{"compound": "outward migration of O at the tetragonal MoSi2(110) surface with mixed Mo/Si termination", "system": "1.9 O atoms/nm², from the lowest-energy site at a depth of 2.15–4.3 Å to the lowest-energy site within 2.15 Å below the surface", "method": "BEEF-vdW + harmonic transition-state theory on rescaled rev-vdW-DF2 geometries and vibrations", "remark": "not checked against measurements", "log10 of the rate constant in s⁻¹ (200 °C)": 5.0, "log10 of the rate constant in s⁻¹ (300 °C)": 6.5, "log10 of the rate constant in s⁻¹ (400 °C)": 7.5}
{"compound": "amorphous Na2Si2O5", "system": "reaction Na-O + NH3 → Na-NH2 + H-O of one molecule with one Na-O bond, at one 2.24 Å bond picked as typical, with the attacked Na bonded to 5 O, and the leaving O to 1 Si and 3 Na at angles of 86°, 116° and 120° to the bond", "method": "transition-state theory on r2SCAN+rVV10", "remark": "not checked against measurements; a learned potential made the glass; other bonds change too; the search is unsure in glasses with a metal; the attacked bond doesn't fully break; a higher saddle may lie on the way; no tunnelling or back reaction", "log10 of the rate constant in s⁻¹ (once the molecule is beside the bond, 400 °C)": 1.9, "log10 of the rate constant in s⁻¹ (once the molecule is beside the bond, 900 °C)": 6.8}